formula & symmetry & case & theory & remark & result \\
\hline
CaScB4 & P6/mmm & - & HSE06 & - & density of states within about 0.2 eV of the Fermi energy 0.142 states/eV per atom; arithmetic mean of the Voigt and Reuss shear moduli 157.6 GPa; isotropic Young's modulus in the Voigt–Reuss–Hill (VRH) scheme 355.3 GPa; elastic stiffness c11 420.7 GPa; elastic stiffness c12 45.11 GPa; elastic stiffness c13 39.54 GPa \\
RbGaGeCl6 & P312 & - & r2SCAN & - & V/N 30.5 Å3/atom \\
GaAlB2P4 & Amm2 & - & PBEsol & doubtful & electron effective mass m* 0.48 m_0 \\
Hg5SSeTe3 & R3m & - & LDA & doubtful: it includes the strain energy of another functional's geometry & E_form -0.11 eV atom⁻¹ \\
Mn3PtAs & P-4m2 & - & r2SCAN & - & net magnetic moment μ 0.00 μ_B/atom \\
Ti2InC & P63/mmc & -1.5% uniaxial strain along [0001] & HSE06 & - & density of states within about 0.2 eV of the Fermi energy 0.221 states/eV per atom; strain energy E_s 2.873 meV/atom; uniaxial normal stress (compression negative) -4.066 GPa \\
Mn2OsSn & F-43m & - & r2SCAN & - & net magnetic moment μ 2.00 μ_B/atom \\
HfSi4C5 & P3m1 & - & SevenNet-0 (machine-learned potential) & - & V/N 11.5 Å3/atom \\